Calculated properties

GW (G0W0@r2SCAN) run on La5InS8 in I-4 finished: Z(VBM) = 0.77, QP weight at the CBM = 0.77